First-principles data

rev-vdW-DF2 gives SiI3 on Mo(111) (remark: some starts fell apart, so it may be short-lived) a d(I_ads–Mo_surf), shortest of 2.83 Å, a d(Si_ads–Mo_surf), shortest of 2.36 Å and a longest I-Si bond length in the adsorbate of 2.73 Å.